Simulation summary

Task: estimate the r2SCAN meta-GGA result for Ca4TiGe3N8 (P-4).
Answer: E_f -1.0 eV atom⁻¹

Task: estimate the r2SCAN meta-GGA result for TlNaS2 (R-3m).
Answer: ρ 5.44 g/cm³, E_hull (compound itself excluded from the hull) 1 meV atom⁻¹ and cohesive energy Ec 2.95 eV atom⁻¹

Task: estimate the r2SCAN with independent particles and HSE06's gap, at long wavelengths result for TiGe2N4 (R-3).
Answer: static birefringence Δn (IPA) 0.025 and n(0) (IPA) 2.29

Q: What does r2SCAN+rVV10 give for AlScTe (P4/nmm)?
A: The E_f is -0.7 eV atom⁻¹.